Simulation summary

According to DD-r²SCANH, I$_\text{Cl}^{0}$ in tetragonal PdCs$_2$I$_2$Cl$_4$ [I4/mmm] (calculated in a cell of 36 atoms) has a computed max. energy gap near E$_F$ of 1.390 eV and a computed energy separation between the highest filled and lowest empty states of 1.390 eV. According to LDA, tetragonal BaO$_2$(100) surface [I4/mmm] (slab thickness = 15.1 Å) has an ionization potential of 3.35 eV. At the BEEF-vdW level, Sr$_\text{Ba}$ (9-fold site) in hexagonal Al$_5$Ba$_5$P [P-6m2] (substituted fraction x = 1/15) shows a density of states N(E) averaged over approximately E$_F$ ± 0.4 eV of 0.407 states/eV per atom. At the rMS-RPBEl level, Sn$_\text{Al}$ (site 1 of 3) in ZrGa2-type Al$_2$Ti (substituted fraction x = 1/24) (remark: doubtful: it includes the strain energy of another functional's geometry) shows a substitution energy E$_{sub}$ of 0.59 eV. According to SevenNet-0 (machine-learned potential), tetragonal Zn$_4$Rh$_5$Si [P4/mmm] has a lowest Γ-point phonon frequency excluding acoustic modes (imaginary reported as negative) of 52.05 cm-1. According to r²SCAN+rVV10, the (100) surface of Zr2Co2Au [P4/mbm] (3.4 Å film) has a work function of 3.94 eV. At the r2SCAN level, LiNaPb2Br6 [R3] shows a mean atomic volume of 31.5 A^3/atom. According to HSE06, Ge$_\text{Zn}$ in hexagonal ZnTe [P6$_4$22] (substituted fraction x = 1/12) (remark: doubtful: it includes the strain energy of another functional's geometry) has a substitution energy E$_{sub}$ of 1.60 eV.